1. TaRh2Zn(100) surface in #139, 8.1 Å film: DFT-HSE06 WF 4.5 eV
2. V4W in R-3m, (0001) surface, 13.0 Å film: DFT-HSE06 WF 3.9 eV